compound, symmetry, case, theory, result
BaCaP4O12, No. 14, 300 K, DFT-r2SCAN, median free path (heat carriers) 8.7 nm; median lifetime (heat carriers) 5.1 ps
KLuP2O7, No. 14, 300 K, DFT-r2SCAN, median free path (heat carriers) 5.1 nm; median lifetime (heat carriers) 2.5 ps
Mn2Fe(CN)6, No. 162, 300 K, DFT-r2SCAN, median free path (heat carriers) 28 nm; median speed (heat carriers) 2.9 km/s
K3NpO4(OH)2·2H2O, No. 14, 300 K, DFT-r2SCAN, median free path (heat carriers) 8.9 nm
SrZr4(AsO4)6, No. 148, 300 K, DFT-r2SCAN, median free path (heat carriers) 1.8 nm; median speed (heat carriers) 1.6 km/s; median lifetime (heat carriers) 1.1 ps
Ca(HSeO3)2·H2O, P-1, at 300 K, DFT-r2SCAN, median free path (heat carriers) 19 nm
C6H4Cl2N2NiO, No. 13, 300 K, r2SCAN+rVV10, median free path (heat carriers) 12 nm; median lifetime (heat carriers) 5.2 ps
NaBaBO3, No. 12, 300 K, DFT-r2SCAN, median free path (heat carriers) 8.6 nm
PdSO3, No. 11, 600 K, r2SCAN+rVV10, median free path (heat carriers) 13 nm; median lifetime (heat carriers) 3.3 ps
ZnS2O7, P-1, at 300 K, DFT-r2SCAN, median free path (heat carriers) 11 nm; median lifetime (heat carriers) 4.3 ps
LiH2C5O4, No. 2, 300 K, DFT-r2SCAN, median free path (heat carriers) 12 nm; median lifetime (heat carriers) 4.5 ps
NaPO3, P-1, at 300 K, DFT-r2SCAN, median free path (heat carriers) 5.5 nm; median lifetime (heat carriers) 2.2 ps
C8H4CuN4NiS4, No. 131, 300 K, r2SCAN+rVV10, median free path (heat carriers) 6.5 nm; median lifetime (heat carriers) 2.2 ps
CsInP2O7, No. 14, 300 K, DFT-r2SCAN, median free path (heat carriers) 3.1 nm; median lifetime (heat carriers) 2.4 ps
KNiAl2(PO4)3·2H2O, No. 15, 300 K, r2SCAN+U, median free path (heat carriers) 5.7 nm; median speed (heat carriers) 2.5 km/s; median lifetime (heat carriers) 2.4 ps
Ce3Au3Bi4, No. 220, 600 K, r2SCAN+rVV10, median free path (heat carriers) 26 nm; median speed (heat carriers) 1.6 km/s; median lifetime (heat carriers) 15 ps
Ho3Ga5O12, No. 230, 600 K, DFT-r2SCAN, median free path (heat carriers) 71 nm; median speed (heat carriers) 3.3 km/s; median lifetime (heat carriers) 15 ps
Sr2ZnRhO6, No. 14, 300 K, DFT-r2SCAN, median free path (heat carriers) 6.8 nm; median speed (heat carriers) 2.6 km/s; median lifetime (heat carriers) 2.9 ps
Pd(BF4)F, P4/n, at 300 K, DFT-r2SCAN, median free path (heat carriers) 9.6 nm; median lifetime (heat carriers) 3.6 ps
BaV3O8, No. 11, 300 K, r2SCAN+U, median free path (heat carriers) 1.6 nm; median lifetime (heat carriers) 0.76 ps
Li2CN2, No. 139, 300 K, DFT-r2SCAN, median free path (heat carriers) 38 nm; median speed (heat carriers) 4.1 km/s; median lifetime (heat carriers) 8.1 ps
Na2ZnB6O11, No. 15, 300 K, DFT-r2SCAN, median free path (heat carriers) 1.6 nm; median speed (heat carriers) 1.9 km/s; median lifetime (heat carriers) 0.98 ps
Cd2Ru(CN)6, No. 162, 300 K, DFT-r2SCAN, median free path (heat carriers) 30 nm; median speed (heat carriers) 2.1 km/s; median lifetime (heat carriers) 13 ps
gamma-BaP2O6, -, 300 K, DFT-r2SCAN, median free path (heat carriers) 5.8 nm; median lifetime (heat carriers) 3.1 ps
β-Cu2V2O7, C2/c, at 300 K, DFT-r2SCAN, median free path (heat carriers) 7.4 nm; median lifetime (heat carriers) 3.2 ps
RbCr(SO4)2, No. 147, 600 K, r2SCAN+U, median free path (heat carriers) 2.2 nm
La2CrO6, No. 15, 300 K, DFT-r2SCAN, median free path (heat carriers) 9.0 nm
CdSO4·H2O, P21/c, at 300 K, DFT-r2SCAN, median free path (heat carriers) 18 nm
ThOs4As12, Im-3, at 300 K, DFT-r2SCAN, median free path (heat carriers) 24 nm; median lifetime (heat carriers) 11 ps
Ca3Sc2Ge3O12, No. 230, 300 K, DFT-r2SCAN, median free path (heat carriers) 52 nm; median speed (heat carriers) 3.9 km/s; median lifetime (heat carriers) 13 ps
A-site-ordered perovskite LaCu3Fe4O12, -, 600 K, r2SCAN+U, median free path (heat carriers) 37 nm; median speed (heat carriers) 3.8 km/s; median lifetime (heat carriers) 10 ps
gillespite-type SrCrSi4O10, -, 300 K, r2SCAN+U, median free path (heat carriers) 2.2 nm; median lifetime (heat carriers) 1.0 ps